DFT results

[r2SCAN+SOC] HfCuGa intermetallic in No. 71 (remark: doubtful: it includes the strain energy of another functional's geometry): E_f = -0.39 eV/atom
[r2SCAN] barium cobalt oxide (Ba2CoO3) in No. 71: density of electronic states g(E) within roughly 0.2 eV on either side of the Fermi level = 0.319 states/eV per atom, spin polarization near the Fermi level = -68.81 %
[PET-OMat-S (machine-learned potential)] Ti2NbV2Fe intermetallic in No. 12, -4.5% biaxial strain in the (100) plane (remark: without LO-TO splitting): highest Γ-point phonon frequency = 407 cm^-1
[PBEsol] SrSnSSe in Pmm2: cell volume per atom = 27.3 Å^3/atom
[HSE06] FeC4O4 in No. 72: calculated E_g = 3.20 eV
[r2SCAN] ordered In0.2Al0.8Sb in No. 160: cell volume per atom = 30.5 Å^3/atom
[BEEF-vdW] Mo2RhPt intermetallic in No. 47: density of electronic states g(E) within roughly 0.2 eV on either side of the Fermi level = 0.844 states/eV per atom, avg. Fermi velocity v_F = 3.994 10⁵ m/s
[BLYP] magnesium cadmium zinc oxide (Mg2CdZnO4) in No. 115, -1% uniaxial strain along [001]: total energy per atom referenced to zero strain = 0.257 meV atom⁻¹, uniaxial stress (tension positive) = -0.528 GPa
[r2SCAN] CdHg5S4Te2 in No. 156, +1% uniaxial strain along [11-20]: lowest zone-centre optic mode frequency (negative when imaginary) = 13.06 cm^-1
[LDA] magnesium zirconium carbide (MgZr3C) in No. 221: cell volume per atom = 18.5 Å^3/atom
[LAK] SrPd2P2 in P4/mmm: E_f = -0.80 eV/atom
[r2SCAN+SOC] HfTiSi4 in C2/m (remark: doubtful: it includes the strain energy of another functional's geometry): E_f = -0.30 eV/atom